Sr4Nb3O10 [Pbca] / r²SCAN / modulus of rigidity: 67 GPa / E-modulus: 176 GPa
HgAl4As4S [R3m] / r²SCAN / modulus of rigidity: 38 GPa / E-modulus: 98 GPa
HfCoGa2 [I4mm] / r²SCAN / modulus of rigidity: 82 GPa / E-modulus: 209 GPa
CdMnSnO4 [P4_122] / r2SCAN+U / modulus of rigidity: 44 GPa / E-modulus: 120 GPa
pyrochlore Dy2V2O7 / r²SCAN / modulus of rigidity: 97 GPa / E-modulus: 254 GPa
ZnAlAsS [Pmm2] / r²SCAN / modulus of rigidity: 39 GPa / E-modulus: 99 GPa
PbAlIO6 [P312] / r2SCAN+rVV10 / modulus of rigidity: 55 GPa / E-modulus: 142 GPa
C54 titanium digermanide / r²SCAN / modulus of rigidity: 92 GPa / E-modulus: 221 GPa
Sc6SbSe3 [P2_1/m] / r²SCAN / modulus of rigidity: 34 GPa / E-modulus: 87 GPa
TiSn4O10 [P-42_1m] / r2SCAN+rVV10 / modulus of rigidity: 101 GPa / E-modulus: 262 GPa
stillwellite-type lead borophosphate / r²SCAN / modulus of rigidity: 50 GPa / E-modulus: 128 GPa
ScTa2Al4 [I4/mmm] / r²SCAN / modulus of rigidity: 90 GPa / E-modulus: 221 GPa